crystal, symmetry, system, functional, remark, E_surf [J m-2]
ZrCoCu2, I4/mmm, "(100) surface, 7.2 Å film", EAM (force field), -, 2.2
MgSn4Te5(11-20) slab, "R-3m, no. 166", 8.8 Å film, r²SCAN, -, 0.2
ZrIn3(100) slab, "I4/mmm, no. 139", 10.6 Å film, WC, doubtful: it includes the strain energy of another functional's geometry, 1.3
Y2NiSi2(010) slab, "C2/m, no. 12", 8.3 Å film, LDA, doubtful: it includes the strain energy of another functional's geometry, 2.0
LaTiO3 (lanthanum titanium trioxide), "C2/m, no. 12", "(100) surface plane, 13.1 Å film", HISS+SOC, doubtful: it includes the strain energy of another functional's geometry, 0.6
ZrTa2Al4(101) slab, "I4/mmm, no. 139", 12.6 Å film, r²SCAN, -, 2.0
In2AlBSb4(010) slab, "Cm, no. 8", 4.3 Å film, PET-OMAD-S (machine-learned potential), -, 0.4
SrH4N2(001) slab, "I41/amd, no. 141", 10.9 Å film, GGA-PBEsol, -, 0.4
RuPdP(110) slab, "F-43m, no. 216", 3.9 Å film, r²SCAN, -, 1.7
Nb4N5(110) slab, "I4/m, no. 87", 19.3 Å film, MS-PBEl, doubtful: it includes the strain energy of another functional's geometry, 2.0
Ir5Rh(110) slab, "Amm2, no. 38", 5.8 Å film, GAM, doubtful: it includes the strain energy of another functional's geometry, 2.6
Pd2Ag5(001) slab, "C2/c, no. 15", 3.7 Å film, r²SCAN+SOC, doubtful: it includes the strain energy of another functional's geometry, 1.3
Tl2CdGeSe4, I-42m, "(001) surface, 10.0 Å film", PET-OMAD-S (machine-learned potential), -, 0.7
SrAgTeF, P4/nmm, "(100) surface, 6.4 Å film", r²SCAN, -, 0.6
SrAlSiH(11-20) slab, "P3m1, no. 156", 8.4 Å film, HSEsol, doubtful: it includes the strain energy of another functional's geometry, 1.1
BaCaCdAs2(110) slab, "Cmc21, no. 36", 8.6 Å film, GGA-PBEsol, -, 0.9
Rb2Cd2OSe2(010) slab, "C2/m, no. 12", 8.5 Å film, MACE-MPA-0 (machine-learned potential), -, 0.4
VGaO2, R-3m, "(11-20) surface, 4.1 Å film", r²SCAN+rVV10, -, 1.4
In2SbTe(110) slab, "P4/mmm, no. 123", 12.2 Å film, HSE06, doubtful: it includes the strain energy of another functional's geometry, 0.2
BaSnBi2, Cmcm, "(001) surface, 9.0 Å film", r²SCAN, -, 0.3
HfTiNbPd, P4mm, "(110) surface, 6.9 Å film", GGA-PBEsol, -, 2.1
BaCaSn(010) slab, "Pnma, no. 62", 10.5 Å film, HISS, doubtful: it includes the strain energy of another functional's geometry, 0.7
GaAl2As3, Pmn21, "(100) surface, 12.1 Å film", HISS, doubtful: it includes the strain energy of another functional's geometry, 0.9
RhCo(001) slab, "I41/amd, no. 141", 12.9 Å film, GGA-PBEsol, -, 2.8